Calculated properties

Q: What does r2SCAN + spin-orbit coupling give for mobile electrons in ordered ZnTe0.2Se0.8 (space group R3m) (remark: The undoped crystal's own electrons and holes change the coefficient by 10 μV/K or more up to 10¹⁸ per cm³ at 900 K, and the second set's often at heavier doping and lower temperature too. Those values hang on the gap, and on giving electrons and holes the same relaxation time. r2SCAN usually makes a gap too narrow. HSE06 gives these bands a gap of 1.17 eV)?
A: The thermopower at 300 K for a doping level of 1e+18 cm⁻³ is -230 μV K⁻¹, the thermopower at 300 K for a doping level of 1e+19 cm⁻³ is -81 μV K⁻¹ and the thermopower at 300 K for a doping level of 1e+20 cm⁻³ is -23 μV K⁻¹.

Q: What does r2SCAN give for R-Nb2O5?
A: The highest phonon frequency ω_max is 1011 1/cm, the highest long-wavelength LO phonon frequency ω_LO is 988 1/cm, the centroid of the phonon DOS is 380 1/cm, the first-moment Debye temperature is 730 K, the max. phononic bandgap width is 0 1/cm and the zero-point energy (ZPE) is 70.7 meV/atom.

Task: estimate the HSE06 + spin-orbit coupling result for GaAl2Sb3 (space group Cc).
Answer: intrinsic carrier concentration at 900 K 1.9e+16 per cm³

Q: What does r2SCAN + spin-orbit coupling give for mobile electrons in CaBi2 (space group Cmcm) (remark: The undoped crystal's own electrons and holes change the coefficient by 10 μV/K or more up to 10²¹ per cm³ at 300 K, up to 10²¹ at 600 K and up to 10²¹ at 900 K, and the second set's often at heavier doping and lower temperature too. Those values hang on the overlap, and on giving electrons and holes the same relaxation time. r2SCAN can close a real gap)?
A: The thermopower at 300 K for a doping level of 1e+18 cm⁻³ is -20 μV K⁻¹, the thermopower at 300 K for a doping level of 1e+19 cm⁻³ is -20 μV K⁻¹, the thermopower at 300 K for a doping level of 1e+20 cm⁻³ is -20 μV K⁻¹ and the thermopower at 300 K for a doping level of 1e+21 cm⁻³ is -11 μV K⁻¹.